DFT results

BEEF-vdW run on NNbV in #129 finished: DOS near E_F (about ±0.2 eV) = 0.479 states/eV per atom, G_VRH = 143.8 GPa, E_Hill = 363.7 GPa, C12 = 182.3 GPa, C13 = 153.9 GPa, C33 = 416.6 GPa